Simulation summary

Within DFT-r2SCAN, a neutral Zr-on-Zn antisite in ZrCo2Zn in P4/mmm (32-atom cell) is found to have a density of electronic states g(E) within roughly 0.4 eV on either side of the Fermi level of 0.363 states/eV per atom. The V_Ba (q = 0) defect in monoclinic BaPdBiSb in P21/m (simulation box of 32 atoms) was studied in DFT-HSE06, where its density of electronic states g(E) within roughly 0.4 eV on either side of the Fermi level equals 0.337 states/eV per atom.